Compound & Space group & Functional & Remark & Pugh's ratio B/G & Speed of sound (longitudinal) [km/s] & Shear wave velocity [km/s] & Mean sound speed [km/s] & Debye temperature [K] & κ$_{min}$ [W m-1 K-1] \\
\hline
Ca$_2$RuSi$_2$ & C2/m, #12 & r²SCAN & metallic, and in good metals electrons carry most of the heat & 1.45 & 5.74 & 3.44 & 3.81 & 412 & 0.93 \\
V6O13 & Cm & r²SCAN+U & metallic, and in good metals electrons carry most of the heat & 2.37 & 8.26 & 4.29 & 4.80 & 634 & 1.8 \\
SrCaAu2Ge2 & P-3m1 & r²SCAN & metallic, and in good metals electrons carry most of the heat & 1.97 & 3.67 & 2.02 & 2.25 & 233 & 0.52 \\
HfNi$_4$Sn & F$\bar{4}$3m, #216 & r²SCAN & metallic, and in good metals electrons carry most of the heat & 2.40 & 5.15 & 2.66 & 2.98 & 374 & 1.0 \\
CrHf$_3$Se$_8$ & R$\bar{3}$m, #166 & r²SCAN+rVV10 & metallic, and in good metals electrons carry most of the heat & 2.39 & 2.80 & 1.45 & 1.62 & 166 & 0.37 \\
Ba$_4$SrAu$_2$O$_8$ & I4/mmm, #139 & r²SCAN & - & 2.85 & 4.16 & 2.03 & 2.28 & 264 & 0.69 \\
BaB$_2$C$_2$ & P4/mbm, #127 & r²SCAN & - & 1.50 & 7.24 & 4.30 & 4.76 & 598 & 1.6 \\
SrTaSbO$_6$ & P$\bar{3}$1c, #163 & r²SCAN & - & 2.16 & 5.13 & 2.75 & 3.07 & 374 & 0.99 \\